Computed values

| crystal | functional | remark | 0 K dissociation energy [eV] |
|---|---|---|---|
| gas-phase dissociation Y(NH2)(NMe2)2⁺ → Y(NH2)(NMe2)⁺ + NMe2 | ωB97M-V//ωB97X-D3(BJ) | not checked against measurements | 1.87 |
| gas-phase dissociation Zr(OMe)4(SMe2)⁻ → Zr(OMe)4⁻ + Me2S | ωB97M-V//ωB97X-D3(BJ) | not checked against measurements; more diffuse functions might bind the anion more; the ion is at best metastable | 0.25 |